Simulation summary

crystal	case	method	remark	electron energy E_max at peak ionization cross section [eV]
gaseous SF3Cl	name: chlorotrifluorosulfur	binary-encounter-Bethe (BEB) theory on Hartree-Fock orbitals with an ωB97M-V threshold	not checked against measurements	102
gaseous SiHCl3	name: trichlorosilane (TCS)	binary-encounter-Bethe (BEB) theory on Hartree-Fock orbitals with an ωB97M-V threshold	not checked against measurements	71
gaseous SiH4	name: silane	binary-encounter-Bethe (BEB) theory on Hartree-Fock orbitals with an ωB97M-V threshold	not checked against measurements	60
gaseous Ge(O)H2	name: dihydridooxogermanium	binary-encounter-Bethe (BEB) theory on Hartree-Fock orbitals with an ωB97M-V threshold	not checked against measurements	72
gaseous CF3COOH	name: trifluoroacetic acid	binary-encounter-Bethe (BEB) theory on Hartree-Fock orbitals with an ωB97M-V threshold	not checked against measurements	116
gaseous pyrrolidine	-	binary-encounter-Bethe (BEB) theory on Hartree-Fock orbitals with an ωB97M-V threshold	not checked against measurements	77
gaseous CF3NF2	name: pentafluoromethylamine	binary-encounter-Bethe (BEB) theory on Hartree-Fock orbitals with an ωB97M-V threshold	not checked against measurements	128
gaseous iPr	name: isopropyl radical	binary-encounter-Bethe (BEB) theory on Hartree-Fock orbitals with an ωB97M-V threshold	not checked against measurements	74
gaseous SnCl3	name: tin trichloride	binary-encounter-Bethe (BEB) theory on Hartree-Fock orbitals with an ωB97M-V threshold	not checked against measurements	68
gaseous OEt	name: ethoxyl radical	binary-encounter-Bethe (BEB) theory on Hartree-Fock orbitals with an ωB97M-V threshold	not checked against measurements; a structure keeps a stray imaginary mode	85
gaseous SiOCl2	name: dichlorooxosilicon	binary-encounter-Bethe (BEB) theory on Hartree-Fock orbitals with an ωB97M-V threshold	not checked against measurements	78
gaseous PGMEA	name: 1-methoxy-2-propyl acetate	binary-encounter-Bethe (BEB) theory on Hartree-Fock orbitals with an ωB97M-V threshold	not checked against measurements	86
gaseous SnF2	name: tin difluoride	binary-encounter-Bethe (BEB) theory on Hartree-Fock orbitals with an ωB97M-V threshold	not checked against measurements	93
gaseous dmap	name: 1-dimethylamino-2-propoxyl radical	binary-encounter-Bethe (BEB) theory on Hartree-Fock orbitals with an ωB97M-V threshold	not checked against measurements	81
gaseous phenol	-	binary-encounter-Bethe (BEB) theory on Hartree-Fock orbitals with an ωB97M-V threshold	not checked against measurements	78
gaseous CHCl=CHCl	name: (Z)-1,2-dichloroethylene	binary-encounter-Bethe (BEB) theory on Hartree-Fock orbitals with an ωB97M-V threshold	not checked against measurements	73